Simulation summary

FeCo4Ni [P3m1], (11-20) surface, 7.4 Å film | HSE06 (remark: doubtful: the cells may differ in a second way, such as a distortion that only some of them made, so their differences needn't come from the stated change) | net magnetic moment 1.99 μB/atom
Sc2FeCo3, (10-10) film, about 8 Å thick (on the ordered crystal's own axes) | PBEsol | calculated band gap 0.00 eV
modified-fluorite RuO2 | LDA | density of states within about 0.4 eV of the Fermi level 0.550 states/eV per atom
Ni2CoNaO6 [No. 12], neutral oxygen-site vacancy (V_{O}) (site 1 of 2), cell size N_atoms = 30 | LDA | calculated widest gap near the Fermi level 0.445 eV | calculated gap between filled and empty levels 0.445 eV
CuFeK2C6N6 [No. 2], neutral potassium-site vacancy (V_{K}), cell size N_atoms = 32 | PBEsol | net spin moment of the cell 1 μB | largest spin moment on one atom 0.502 μB
ZrTiSi [P4/nmm] | PBEsol | density of states within about 0.4 eV of the Fermi level 0.829 states/eV per atom
anatase TiO2, phosphorus substituting for titanium (P_{Ti}), 1 out of 10 | r2SCAN | substitution energy 5.33 eV
Al2CuRu [No. 225], germanium substituting for aluminum (Ge_{Al}), 1 out of 16 | PBEsol | density of states within about 0.4 eV of the Fermi level 0.423 states/eV per atom
Hf2Ge [I4/mcm], Ba substituting for Hf, 1 in 16 | PET-OMat-S (machine-learned potential) | substitution energy 3.91 eV
Co2ZrHf3 [No. 26], nickel substituting for cobalt (Ni_{Co}) (next to 5 Hf and 2 Zr), 1 out of 8 | PBEsol | density of states within about 0.4 eV of the Fermi level 0.756 states/eV per atom
ZnPt2Fe(110) surface [No. 123], d_slab = 5.9 Å | SevenNet-0 (machine-learned potential) | surface energy 1.14 J/m2
Au3Cu4CoRu [No. 44] | PET-OMat-S (machine-learned potential) | volume 14.2 Å³/atom
Ge2N2S [No. 36] | r2SCAN | volume 15.8 Å³/atom
NbTa2CN2 [No. 156] | HSE06 (remark: doubtful: it includes the strain energy of another functional's geometry) | formation energy -0.96 eV/atom
InCu2Pd [No. 123] | r2SCAN | lattice constant a 3.886 Å | lattice constant c 3.856 Å
RuCoNiAl [I-4m2] | MACE-MPA-0 (machine-learned potential) | formation energy -0.19 eV/atom
Rh4Cr3(100) surface [No. 139], d_slab = 3.9 Å | r2SCAN+rVV10 | work function 4.42 eV
Ba9SrCa2 [P4/mmm], neutral Ca-on-Ba antisite (site 1 of 4), 24-atom cell | PBEsol | density of states within about 0.4 eV of the Fermi level 1.432 states/eV per atom
TiHf3S4Se4 [No. 6], atomically thin sheet, 1L | LDA | electron affinity 5.58 eV
RuAl2 [Fddd], (100) surface, 5.9 Å film | SCAN (remark: doubtful: it includes the strain energy of another functional's geometry) | surface energy 2.61 J/m2
2H-SiC [P63mc], H substituting for Si, 1 in 24 | r2SCAN | lattice constant a 3.078 Å | lattice constant c 5.060 Å | mean distance from the doped site to its 4 nearest neighbours 2.096 Å | change in volume per atom 0.653 %
TiBr2I [No. 40], neutral titanium-site vacancy (V_{Ti}), cell size N_atoms = 32 | rVV10 (remark: doubtful) | net spin moment of the cell 0.539 μB
Rh5Sn3 [Cmmm] | PBEsol | density of states within about 0.4 eV of the Fermi level 0.542 states/eV per atom
VMo2Se2Te4 [No. 156], arsenic substituting for selenium (As_{Se}) (site 1 of 2), 1 out of 8 | r2SCAN (remark: doubtful: it includes the strain energy of another functional's geometry) | substitution energy 1.01 eV
Cu2ZnGeTe4 [I-42m], Co substituting for Zn, 1 in 4 | N12-SX (remark: doubtful) | calculated widest gap near the Fermi level 0.375 eV | calculated gap between filled and empty levels 0.375 eV
Hf8C2N3 [C2/m], (110) surface, 11.0 Å film | r2SCAN | mean distance to the nearest neighbour 2.205 Å | distance between the film's outermost nuclei 9.375 Å | shortest distance between two atoms 2.127 Å
Ag2BaFeV2O8 [P-3m1] | r2SCAN | volume 13.6 Å³/atom
MnCaCsCl6(100) surface [No. 5], d_slab = 10.4 Å | HSE06 | net magnetic moment 0.44 μB/atom
InPdGd [No. 189] | PBEsol+SOC | net magnetic moment 2.36 μB/atom
TaVRuAl [F-43m] | PBEsol | formation energy -0.36 eV/atom
Fe3W2P(10-10) surface [No. 194], d_slab = 8.2 Å | PBEsol | net magnetic moment 0.45 μB/atom
Al6NbTi5 [No. 71], zinc substituting for aluminum (Zn_{Al}) (next to 4 Al, 2 Nb and 6 Ti), 1 out of 18 | HISS | density of states within about 0.4 eV of the Fermi level 0.467 states/eV per atom